Task: estimate the PBE0-D3(BJ) result for gaseous WEt5.
Answer: molecular dipole moment 1.43 D, orbital energy of the HOMO -4.95 eV, theoretical HOMO–LUMO gap 3.78 eV, ZPVE 847.6 kJ/mol, absolute entropy at 298 K (standard state) 580 J/(mol K) and harmonic ν̃ of the most intense IR band 3031 cm⁻¹

Task: estimate the ωB97M-V without VV10//ωB97X-D3(BJ) result for gaseous TiCl4(NMe3) (name: tetrachloro(trimethylamine)titanium).
Answer: electric dipole moment 5.42 D

Task: estimate the scalar-relativistic r²SCAN result for an isolated pair of neutral Cu and Y atoms (lowest electronic state found, positive if the Y end is positive).
Answer: dipole at 1.2 Å internuclear separation 5.20 D, dipole at 1.3 Å internuclear separation 5.00 D, dipole at 1.4 Å internuclear separation 4.92 D, dipole at 1.5 Å internuclear separation 4.98 D, dipole at 1.6 Å internuclear separation 5.10 D and dipole at 1.8 Å internuclear separation 2.60 D

Q: What does PBE0-D3(BJ) give for gaseous HfCl3(NiPr2)?
A: The molecular dipole moment is 3.96 D, the orbital energy of the HOMO is -7.14 eV, the theoretical HOMO–LUMO gap is 5.81 eV, the ZPVE is 520.4 kJ/mol, the absolute entropy at 298 K (standard state) is 540 J/(mol K) and the harmonic ν̃ of the most intense IR band is 1232 cm⁻¹.

Q: What does ωB97M-V without VV10//ωB97X-D3(BJ) give for gaseous ZnEtPh (name: ethyl(phenyl)zinc)?
A: The electric dipole moment is 0.29 D.

Task: estimate the ωB97M-V without VV10//ωB97X-D3(BJ) result for gaseous ReO3(NH2) (name: amidotrioxorhenium).
Answer: electric dipole moment 4.13 D

Task: estimate the rev-vdW-DF2 result for gaseous Ga3(C6H14Sb)3(Me)6 (C6H14Sb has SMILES C[CH](C)[Sb-][CH](C)C) (from the crystal with space group P21/c, 4 formula units per primitive cell).
Answer: electric dipole moment 0.92 D, average gallium–carbon bond length 1.998 Å and average gallium–antimony bond length 2.718 Å

Task: estimate the ωB97M-V without VV10//ωB97X-D3(BJ) result for gaseous SiOCl2 (name: dichlorooxosilicon).
Answer: electric dipole moment 3.27 D

Task: estimate the ωB97M-V without VV10//ωB97X-D3(BJ) result for gaseous Se(OH) (name: hydroxoselenium).
Answer: electric dipole moment 1.38 D

Q: What does PBE0-D3(BJ) give for gaseous BCl2(OiPr)?
A: The molecular dipole moment is 2.76 D, the orbital energy of the HOMO is -8.82 eV, the theoretical HOMO–LUMO gap is 8.50 eV, the ZPVE is 278.4 kJ/mol, the absolute entropy at 298 K (standard state) is 388 J/(mol K) and the harmonic ν̃ of the most intense IR band is 1429 cm⁻¹.

Q: What does ωB97X-D3(BJ) give for gaseous Hdmap (Hdmap: 1-dimethylamino-2-propanol, dmap: 1-dimethylamino-2-propoxide)?
A: The electric dipole moment is 2.67 D.

Task: estimate the ωB97X-D3(BJ) result for gaseous Ga(SiCl2CH3)(CH3)2.
Answer: electric dipole moment 2.80 D

Task: estimate the ωB97M-V without VV10//ωB97X-D3(BJ) result for gaseous NEt3 (name: triethylamine).
Answer: electric dipole moment 0.57 D and orientationally averaged static electronic polarizability 12.9 Å³

Q: What does ωB97X-D3(BJ) give for gaseous Hf(cyclo[NSiH2NHSiH2])(N(CH3)2)2Cp?
A: The electric dipole moment is 0.91 D.

Task: estimate the ωB97M-V without VV10//ωB97X-D3(BJ) result for gaseous Se(OH)(OMe) (name: hydroxo(methoxo)selenium).
Answer: electric dipole moment 0.28 D

Task: estimate the scalar-relativistic r²SCAN result for a neutral Ne atom interacting with a neutral Ir atom in vacuum (μ < 0 if Ir is δ−, lowest-energy electronic solution found).
Answer: dipole at 0.25 Å internuclear separation 1.61 D, dipole at 0.3 Å internuclear separation 0.83 D, dipole at 0.35 Å internuclear separation 0.33 D, dipole at 0.4 Å internuclear separation -0.41 D, dipole at 0.45 Å internuclear separation -1.82 D and dipole at 0.5 Å internuclear separation -2.18 D

Task: estimate the scalar-relativistic r²SCAN result for a neutral Li atom interacting with a neutral Mo atom in vacuum (μ < 0 if Mo is δ−, lowest-energy electronic solution found).
Answer: dipole at 0.35 Å internuclear separation 0.72 D, dipole at 0.4 Å internuclear separation 0.81 D, dipole at 0.45 Å internuclear separation 0.91 D, dipole at 0.5 Å internuclear separation 0.99 D, dipole at 0.6 Å internuclear separation 2.38 D and dipole at 0.7 Å internuclear separation 2.70 D

Task: estimate the scalar-relativistic r²SCAN result for an isolated pair of neutral S and Co atoms (lowest electronic state found, positive if the Co end is positive).
Answer: dipole at 0.2 Å internuclear separation 0.78 D, dipole at 0.25 Å internuclear separation -4.86 D, dipole at 0.3 Å internuclear separation -5.23 D, dipole at 0.35 Å internuclear separation -2.85 D, dipole at 0.4 Å internuclear separation 1.20 D and dipole at 0.45 Å internuclear separation 1.36 D

Q: What does PBE0-D3(BJ) give for gaseous CI3?
A: The molecular dipole moment is 0.16 D, the orbital energy of the HOMO is -6.06 eV, the theoretical HOMO–LUMO gap is 3.30 eV, the ZPVE is 12.0 kJ/mol, the absolute entropy at 298 K (standard state) is 357 J/(mol K) and the harmonic ν̃ of the most intense IR band is 721 cm⁻¹.

Task: estimate the scalar-relativistic r²SCAN result for a neutral Cl atom interacting with a neutral Co atom in vacuum (μ < 0 if Co is δ−, lowest-energy electronic solution found).
Answer: dipole at 0.5 Å internuclear separation -0.78 D, dipole at 0.6 Å internuclear separation 3.71 D, dipole at 0.7 Å internuclear separation 4.73 D, dipole at 0.8 Å internuclear separation 3.63 D, dipole at 0.9 Å internuclear separation 2.81 D and dipole at 1 Å internuclear separation 1.30 D

Q: What does ωB97X-D3(BJ) give for gaseous SiH3SiH2I?
A: The electric dipole moment is 1.35 D.

Q: What does ωB97M-V without VV10//ωB97X-D3(BJ) give for gaseous AsBr (name: arsenic monobromide)?
A: The electric dipole moment is 1.19 D.

Q: What does ωB97M-V without VV10//ωB97X-D3(BJ) give for gaseous ZnEt(OH) (name: ethyl(hydroxo)zinc)?
A: The electric dipole moment is 1.93 D.

Q: What does PBE0-D3(BJ) give for gaseous WPhF5?
A: The molecular dipole moment is 4.13 D, the orbital energy of the HOMO is -8.04 eV, the theoretical HOMO–LUMO gap is 3.90 eV, the ZPVE is 269.2 kJ/mol, the absolute entropy at 298 K (standard state) is 471 J/(mol K) and the harmonic ν̃ of the most intense IR band is 693 cm⁻¹.

Q: What does scalar-relativistic r²SCAN give for a neutral Cs atom interacting with a neutral Tl atom in vacuum (μ < 0 if Tl is δ−, lowest-energy electronic solution found)?
A: The dipole at 0.9 Å internuclear separation is 1.34 D, the dipole at 1 Å internuclear separation is -1.56 D, the dipole at 1.1 Å internuclear separation is -3.25 D, the dipole at 1.2 Å internuclear separation is -4.27 D, the dipole at 1.3 Å internuclear separation is -4.96 D and the dipole at 1.4 Å internuclear separation is -5.49 D.

Task: estimate the scalar-relativistic r²SCAN result for a neutral Sc atom interacting with a neutral Xe atom in vacuum (μ < 0 if Xe is δ−, lowest-energy electronic solution found).
Answer: dipole at 0.6 Å internuclear separation -1.51 D, dipole at 0.7 Å internuclear separation -3.00 D, dipole at 0.8 Å internuclear separation -1.92 D, dipole at 0.9 Å internuclear separation -1.15 D, dipole at 1 Å internuclear separation 0.47 D and dipole at 1.1 Å internuclear separation 1.37 D

Task: estimate the ωB97M-V without VV10//ωB97X-D3(BJ) result for gaseous Sn(OtBu)3 (name: tris(tert-butoxo)tin).
Answer: electric dipole moment 0.70 D

Q: What does ωB97M-V without VV10//ωB97X-D3(BJ) give for gaseous CoCl3 (name: cobalt trichloride)?
A: The electric dipole moment is 0.00 D.

Task: estimate the ωB97M-V without VV10//ωB97X-D3(BJ) result for gaseous Y(OH)3 (name: trihydroxoyttrium).
Answer: electric dipole moment 0.01 D

Task: estimate the PBE0-D3(BJ) result for gaseous CuO.
Answer: μ 4.55 D, E(HOMO) -6.85 eV, theoretical HOMO-LUMO gap 3.91 eV, zero-point vibrational energy 3.8 kJ/mol and standard molar entropy S°_m(298 K) 235 J/(mol K)

Q: What does ωB97X-D3(BJ) give for gaseous CoCpI?
A: The electric dipole moment is 3.70 D.

Q: What does scalar-relativistic r²SCAN give for an isolated pair of neutral P and Ti atoms (lowest electronic state found, positive if the Ti end is positive)?
A: The dipole at 0.45 Å internuclear separation is 6.33 D, the dipole at 0.5 Å internuclear separation is 5.80 D, the dipole at 0.6 Å internuclear separation is 3.52 D, the dipole at 0.7 Å internuclear separation is 1.60 D, the dipole at 0.8 Å internuclear separation is 1.99 D and the dipole at 0.9 Å internuclear separation is 2.10 D.